First-principles data

Pt (#225), I_i defect, another low site, I next to 6 Pt, 1.97 Å from the nearest ideal Pt site; DFT-r2SCAN (remark: run without spin, though r2SCAN would give the crystal moments); Bader charge on I 1.00 e; I Bader volume 13.9 Å^3
amorphous In-Ga mixed oxide with a molar In-to-Ga ratio of 1:2, O atom (of those within 4 Å) whose 1s level changes most at an O vacancy (charge 0); LAK with a full core hole on r2SCAN geometries (remark: such values missed their lab check; a learned potential made the glass; some sites may ionize in a larger cell; some sites include a lasting rearrangement of the glass); 33-site average of the O K-shell photoabsorption threshold Eth (0.25 Mb crossing, 1 eV smearing, calibrated to the experimental ZnO peak position) 531.89 eV; lower end of the range of oxygen K-edge onsets across 33 sites (defined at 0.25 Mb, 1 eV spectral broadening, energy axis calibrated with the measured ZnO peak) 530.07 eV; photon energy at which the O K-edge absorption cross-section rises to 0.25 Mb (highest of 33 sites, 1 eV broadening, calibrated on the experimental ZnO peak) 532.77 eV; standard deviation (1σ) of the O K-edge absorption onset over 33 sites 0.62 eV; mean O K-edge absorption onset over the 4 sites bonded to 3 Ga (cross-section threshold 0.25 Mb, 1 eV broadening, calibrated to the measured ZnO peak) 532.61 eV; O K-edge XANES onset at 0.25 Mb (mean of the 9 sites with 2 In and 1 Ga nearest neighbours, broadened by 1 eV, energy scale aligned to the measured ZnO peak) 531.56 eV
zinc blende Si0.5Ge0.5, Vac_Ge-O_i complex, an ordered alloy, net spin 0 μB at charge 0 and 1 μB at charge -1, in a metastable form at charge -1; DFT-HSE06 (remark: such barriers missed their lab check, and real ones can be far lower); classical barrier to electron trapping by the defect in charge state 0, from configuration-coordinate curves 0.13 eV; activation barrier for capture of an electron at charge 0, Marcus model 0.12 eV; hole capture barrier from Marcus theory (initial charge state -1) 0.35 eV
reaction ScCp2Cl* → ScCp2* + Cl* on Al/Sc-terminated Al3Sc(111) precovered with 6.9 CH3 per nm², 2.03 nm² cell; RPBE//rev-vdW-DF2 (remark: the reactant is unbound in this method, so this means little); energy barrier for the surface reaction from the adsorbed initial state 1.28 eV
bare MgO(100), C atom (bonded to 3 H and Si; one of 2 alike) of intact adsorbed SiMe2(NMe2)2, coverage 0.71 per nm²; HSE06 ΔSCF on r2SCAN+rVV10 geometries (remark: not checked against measurements); C 1s CLS (ref.: C bonded to 3 H and 1 Si in BDMADMS gas) -0.09 eV
a-InGaZnO (In:Ga:Zn = 2:1:2), O atom (bonded to 1 In, 2 Ga and 1 Zn at 1.88 to 2.27 Å), defect-free, quenched sample 7; DFT-r2SCAN (remark: such values missed their lab check; a learned potential made the glass; the sign means little, as η is near 1); ¹⁷O quadrupolar coupling constant C_Q -1.93 MHz; quadrupolar asymmetry 0.99
a-InGaZnO (In:Ga:Zn = 3:2:1), H atom (neighbours In at 1.94 Å (which has 5 O), In at 2.23 Å (5 O), In at 2.24 Å (5 O); nearest O at 2.61 and 2.65 Å) at an O vacancy holding two H (charge +2; as one H on metal and a hydroxyl; the missing O was bonded to 3 In and 1 Ga; nearest metals In at 2.1 Å, In at 2.2 Å, Ga at 2.4 Å, In at 2.4 Å and Ga at 3.7 Å); DFT-r2SCAN (remark: such values missed their lab check, which had only other elements; a learned potential made the glass); C_Q (e²qQ/h) of ²H 0.020 MHz; quadrupolar asymmetry 0.47
amorphous In-Zn mixed oxide with a molar In-to-Zn ratio of 5:1, O atom (bonded to 3 In; to 4 In without the defect; 3.79 Å from the defect) at an O vacancy holding two H (charge 0; as two H on metals; the missing O was bonded to 3 In; nearest metals In at 2.0 Å, In at 2.1 Å, In at 2.2 Å, In at 3.3 Å and Zn at 3.3 Å); DFT-r2SCAN (remark: such values missed their lab check; a learned potential made the glass); ¹⁷O quadrupolar coupling constant C_Q 4.36 MHz; quadrupolar asymmetry 0.64
hydrogenated amorphous silicon carbonitride (SiCN:H) with 21% H (modelled as Si46N32C26H28), reaction Si-C + HCl → Si-Cl + H-C of one molecule with one Si-C bond, at one 1.96 Å bond picked for a low transition state and as typical, with the attacked Si bonded to 2 N and 2 C, and the leaving C to 1 H and 3 Si at angles of 106°, 114° and 120° to the bond; transition-state theory on r2SCAN+rVV10 (remark: not checked against measurements; the glass is a bond-switching model; this glass's gap and easiest reactions may be those of defects; no tunnelling or back reaction); log10(k/s⁻¹) at 400 °C, with the molecule already next to the bond 5.6; log10(r/s⁻¹) for the per-bond rate r at 400 °C and an equilibrium gas pressure of 1 bar 2.7; log10(k/s⁻¹) at 900 °C, with the molecule already next to the bond 8.6; log10(r/s⁻¹) for the per-bond rate r at 900 °C and an equilibrium gas pressure of 1 bar 4.2
ordered Hf0.5Zr0.5O2 (#7), Si_Hf-Sr_Hf complex, polar orthorhombic phase, Hf and Zr in alternate (001) planes, charge -2; DFT-r2SCAN (remark: such values missed their lab check); initial-state chemical shift of the oxygen 1s binding energy for one atom 1.3 Å from the centre of the defect, referenced to the perfect lattice -0.22 eV; initial-state chemical shift of the oxygen 1s binding energy for one atom 1.8 Å from the centre of the defect, referenced to the perfect lattice 0.35 eV; initial-state chemical shift of the oxygen 1s binding energy for one atom 2.2 Å from the centre of the defect, referenced to the perfect lattice 0.18 eV; initial-state chemical shift of the oxygen 1s binding energy for one atom 2.6 Å from the centre of the defect, referenced to the perfect lattice -0.61 eV; initial-state O 1s core-level binding-energy shift relative to the perfect crystal (single atom 2.8 Å from the defect center, lower value of the 2 inequivalent sites at that distance) -0.64 eV; initial-state O 1s core-level shift (CLS, binding-energy scale) from pristine bulk for one atom in the shell 2.8 Å from the defect center, higher in value of the shell's 2 site classes -0.42 eV
gas-phase dissociation MgCp(vinyl) → Mg(vinyl) + Cp; r2SCAN-D4//ωB97X-D3(BJ) (remark: not checked against measurements); bond dissociation energy (BDE) at 0 K 3.48 eV
GaInZnO4 (#160), Sr_Zn defect, ordered model, neutral, 1e20 defects/cm³, averaged over directions; PBEsol (partly with r2SCAN force constants) + T-matrix and Boltzmann transport (remark: the same calculation in r2SCAN missed its lab check; the real, disordered material conducts heat much less well); κL (300 K, defect mass perturbation only) 22.2 W m⁻¹ K⁻¹; LTC at 300 K with the defect modelled solely by changes in interatomic force constants 16.0 W m⁻¹ K⁻¹
reaction Ni(tmeda)Cl2* → NiCl2* + tmeda* on Ni/Si-terminated NiSi(111) precovered with 2.6 N(CH3)2 per nm², 1.54 nm² cell, tmeda: tetramethylethylenediamine; harmonic transition-state theory on r2SCAN+rVV10//rev-vdW-DF2 (remark: the same calculation in rev-vdW-DF2 missed its lab check on clean surfaces' barriers; an adsorbed state may be short-lived; the path may rise further; only an estimate, as no saddle converged; may be too fast, as any rise to the separated fragments isn't counted; may be bound too weakly, as this method favours another spin); base-10 logarithm of the forward reaction rate constant in s⁻¹ at 200 °C 13.0; base-10 logarithm of the forward reaction rate constant in s⁻¹ at 300 °C 13.1; base-10 logarithm of the forward reaction rate constant in s⁻¹ at 400 °C 13.1
cubic La2O3 (Ia-3), interstitial Cl; DFT-HSE06 (remark: a lower state may be missing; a further charge may be stable; this method missed its lab check); highest stable defect charge state 1 e
interstitial H near the interface of orthorhombic HfO2(100) on amorphous Al2O3, 0.2 Å into the amorphous Al2O3 from interface 1, bonded to 1 O at charge +1, bonded to 2 Al at charge -1; HISS (remark: one site in one model; its depth differs with its charge; the same calculation in HSE06 missed its lab check); ε(+1/-1) above the valence band of orthorhombic-phase HfO2 4.70 eV
H-transfer step from adsorbed CH3CH to the Ir(100) surface, CH3CH* → CH3C* + H*; RPBE//rev-vdW-DF2 (remark: not checked against measurements); ΔE_rxn (species adsorbed separately) -0.74 eV
8-formula-unit perovskite SrZrO3 supercell with 1 La_Sr and 1 K_Sr, lowest arrangement found, stress-free, space group Pm, pseudocubic axes a ≤ b ≤ c, single domain at 0 K and fixed strain; DFT (LDA) (remark: the same calculation in r2SCAN+rVV10 missed its lab check; the cell is polar, so this may be a frozen ferroelectric's response); minimum eigenvalue of the total (electronic + ionic) dielectric tensor 29.2; principal static dielectric constant ε2 (ε1 ≤ ε2 ≤ ε3) 33.2; largest eigenvalue of the static dielectric tensor 34.5
Cu(111) with no preadsorbed species, band of the symmetric C-H stretch of CH3 bonded to Si (3 modes per cell) at the reacting site after the step SiMe3(NMe2) → SiMe3* + NMe2*, 0.9 nm² cell; r2SCAN+rVV10 (remark: such values missed their lab check in r2SCAN+rVV10; the product may have lower forms); lowest harmonic frequency in the band 2972 cm-1; maximum harmonic wavenumber among the band's modes 2977 cm-1
orthorhombic Hf0.5Zr0.5O2(100)/amorphous SiO2 stack, O atom (bonded to 2 Hf at 2.06 to 2.59 Å and 2 Zr at 2.07 to 2.15 Å; 2.8 Å from the defect's centre; 2.9 Å into the orthorhombic Hf0.5Zr0.5O2 from the interface) at an O vacancy (charge +1; spin moment 1 μB; 4.5 Å into the orthorhombic Hf0.5Zr0.5O2 from the interface) in a stack; HSE06 ΔSCF (remark: atoms' shifts narrowly missed their lab check; one small model of the interface; the alloy is an ordered stand-in; the mean of any spin-split line); O 1s core-level shift from the average line within undefected orthorhombic-phase Hf0.5Zr0.5O2 0.34 eV
clean (100)-oriented TiN surface, C atom (bonded to N and 4 Ti of the surface) of reacted CF (split into C (on N and Ti) and F (on Ti)), coverage 0.86 per nm²; RPBE ΔSCF on r2SCAN+rVV10 geometries (remark: not checked against measurements; other products may be lower); XPS chemical shift of C 1s vs. C bonded to 4 H in CH4(g) (adsorbate-free surface work function added) -4.92 eV
Mo(110) with no preadsorbed species, band of the twist of NH2 bonded to two Mo (mixed with the wag of NH2 bonded to two Mo; the higher in wavenumber of 2 such; one mode per cell) at the reacting site after the step N2H4 → NH2* + NH2* (N2H4 dissociates at its N-N bond), 1.1 nm² cell; r2SCAN+rVV10 (remark: such values missed their lab check in r2SCAN+rVV10; the product may have lower forms); ν̃_harm 674 cm-1; harmonic frequency with H replaced by D 495 cm-1
reaction of gaseous MoCl4 with 4 SiH3N(CH3)2(g) to give solid MoSi2, 4 CH3NCH2(g), 2 SiCl2(g) and 8 H2(g); ωB97M(2) with measured sublimation enthalpies and rev-vdW-DF2's formation energy of the solid (remark: the same calculation in ωB97M-V missed its lab check); enthalpy of reaction at 298 K 3.45 eV
all-amorphous SiO2-on-InGaZnO4 stack, Ga atom (bonded to 4 O at 1.82 to 1.90 Å; 3.8 Å from the defect's centre; 2.8 Å into the amorphous InGaZnO4 from the interface) at interstitial O (charge 0; 6.2 Å into the amorphous InGaZnO4 from the interface) in a stack; HSE06 ΔSCF (remark: atoms' shifts narrowly missed their lab check; one small model of the interface; includes a wider rearrangement of the stack; atoms move off their sites); Ga 2p binding energy shift relative to the average inside the defect-free amorphous InGaZnO4 -0.04 eV
hexagonal BN, Be_B-N_B complex, at the measured lattice, charge +1; DFT-r2SCAN (remark: such values missed their lab check); initial-state chemical shift of the nitrogen 1s binding energy for one atom 0.7 Å from the centre of the defect, referenced to the perfect lattice 3.68 eV; initial-state chemical shift of the nitrogen 1s binding energy for one atom 1.3 Å from the centre of the defect, referenced to the perfect lattice 9.11 eV; initial-state chemical shift of the nitrogen 1s binding energy for one atom 1.8 Å from the centre of the defect, referenced to the perfect lattice 4.36 eV; initial-state chemical shift of the nitrogen 1s binding energy for one atom 2.0 Å from the centre of the defect, referenced to the perfect lattice -0.27 eV; initial-state chemical shift of the nitrogen 1s binding energy for one atom 2.6 Å from the centre of the defect, referenced to the perfect lattice 4.39 eV; initial-state chemical shift of the nitrogen 1s binding energy for one atom 2.7 Å from the centre of the defect, referenced to the perfect lattice -0.77 eV
(101) surface of α-cristobalite SiO2 with 4.9 Q³ silanols/nm², band of the antisymmetric C-H stretch of CH3 bonded to Si (6 modes per cell) at the reacting site before the step O-SiMe3* + GaMe3 → O-GaMe2* + SiMe4 (earlier: SiMe3(NMe2) binds at O-H and loses NMe2 as HNMe2), 1.6 nm² cell; DFT-PBEsol; mean length of the bonds involved in the stretch 1.104 angstrom
InP (#216), Sb substituting for P at the In core of a 90° Shockley partial, Burgers vector 1/6⟨112⟩, line along ⟨110⟩, glide plane (111), core structure: glide set, with the double-period reconstruction, one defect per 16.7 Å of line; DFT-r2SCAN (remark: this method missed its lab check in Si; the core shifts or is rebuilt, so it depends on the defects' spacing; includes the potential of a charged line, which depends on the cell); binding energy to the dislocation (positive = attractive) at a Fermi level 0.54 eV above the VBM 0.80 eV; binding energy to the dislocation (positive = attractive) at a Fermi level 1.03 eV above the VBM 0.55 eV
AlCu (#12), N at a vacancy of Cu near Cu on Al's site, replacing one 2d Al atom, cell with β = 125°; DFT-r2SCAN (remark: probably only metastable against splitting into two defects); distance from the N defect atom to the nearest Cu site of the perfect lattice 1.38 angstrom
reaction Al(N(CH3)2)3* + ZrCl4* → Al(N(CH3)2)3Cl* + ZrCl3* on Al-terminated D023-ZrAl3(110); rev-vdW-DF2 (remark: this method missed its lab check); activation energy Ea (reference: reactants adsorbed separately) 1.46 eV
quartz-type GeO2, Hf_Ge-Vac_Ge complex, charge -1, spin 1/2, about C1 symmetry, nucleus: Hf with 6 O at 1.97 to 2.57 Å, part of the defect, 2.57 Å from the atom with the most spin; DFT-HSE06 (remark: the isotropic part lacks core polarization); hafnium-177 hyperfine interaction tensor eigenvalue closest to zero -4.54 MHz; ¹⁷⁷Hf A-tensor eigenvalue of intermediate magnitude -4.71 MHz; hafnium-177 hyperfine interaction tensor eigenvalue farthest from zero -5.29 MHz
a-InGaZnO (In:Ga:Zn = 1:3:2), Zn atom (neighbours O at 1.93, 1.94 and 2.13 Å; H at 1.68 Å; nearest metal Ga at 2.98 Å; 1.68 Å from the defect) at an O vacancy holding one H (charge +1; as H on metal; the missing O was bonded to 2 In, 1 Ga and 1 Zn; nearest metals In at 2.0 Å, Zn at 2.1 Å, In at 2.4 Å, Ga at 3.0 Å and Ga at 3.3 Å); HSE06 on r2SCAN geometries (remark: such values missed their lab check; a learned potential made the glass); QCC C_Q for Zn-67 23.5 MHz; quadrupolar asymmetry 0.45
GaSb (F-43m), in tension along [111], other stresses relaxed; RPBE (remark: past the first instability in r2SCAN); true stress at 15% elongation 7.19 GPa; true stress at 16.2% elongation 7.09 GPa; true stress at 17.5% elongation 6.84 GPa
rupture of the Si–N linkage upon OH⁻ attack on SiF3–NHSiH3 (a molecular model of silicon nitride) in aqueous media, 2 further explicit waters, etchant at 1 mol/L, associative path; LC-ωPBE-D3(BJ)/SMD//B3LYP-D4 (remark: this method missed its lab check; the change with temperature is unreliable; ωB97M-V's Si-N barriers are far below those from measured etch rates); per-bond log10 TST rate (rate in s⁻¹) for 1 M etchant at T = 80 °C 4.2